Computed values

monoclinic Pt₂Pd₃ (C2/m), (100) surface, 4.0 Å film | WC | electronic DOS in a window of about ±0.2 eV centered on the Fermi energy: 1.865 states/eV per atom